DFT results

r2SCAN+rVV10 gives AuScS2 (P63/mmc) a formation energy per atom of -1.37 eV atom⁻¹.

r2SCAN+rVV10 predicts that LuTaC2 (R-3m) has a formation energy per atom of -0.79 eV atom⁻¹.

r2SCAN+rVV10 predicts that CdSb2S4 (R-3m) has a formation energy per atom of -0.39 eV atom⁻¹.

r2SCAN predicts that LaMg2NiIn2 (Cmcm) has a formation energy per atom of -0.34 eV atom⁻¹.